- tetragonal YSn2N3 in No. 139: DFT (r2SCAN) minimum optical phonon frequency ω_min at the Γ point (imaginary modes negative) -152.5 cm^-1
- monoclinic BiInS3 in No. 11: DFT-PBEsol minimum optical phonon frequency ω_min at the Γ point (imaginary modes negative) 40.03 cm^-1, average ε∞ 10.16, n_avg (long-wavelength limit, mean over directions) 3.187